Simulation summary

K3GaF6 (Fm-3m) by r²SCAN+rVV10 → theoretical band gap 6.96 eV
LiCuS (Cmme) by r²SCAN+rVV10 → density 3.40 g/cm³, energy above competing phases 53 meV/atom, cohesive energy 3.76 eV/atom
CS3Cl4 (P-1) by r²SCAN+rVV10 → net moment 0.00 μB/atom
Li2Fe(SO4)2 (P-3) by r²SCANh → band gap by r2SCANh 2.88 eV, excess of the least direct gap over the band gap by r2SCANh 0.01 eV
EuRuRhP2 (I-4m2) by r2SCAN → bulk modulus 96 GPa
Li4Ni3Mn3O10 (P-1) by r²SCAN+rVV10 → net moment 0.35 μB/atom
TlCoMn3O8 (R3m) by HSE06 → theoretical band gap 2.86 eV
Ni2Ta4O11 (P1) by PBE → energy of formation -2.28 eV/atom
Cs2Pb2O5 (C2/m) by r2SCAN → net moment 0.00 μB/atom
NdThOs3Si3 (P4/nmm) by r2SCAN → bulk modulus 127 GPa
Sr2ScSbO6 (C2/m) by HSE06 → theoretical band gap 5.68 eV
HfTiO4 (C2/m) by r2SCAN → volume 12.8 Å³/atom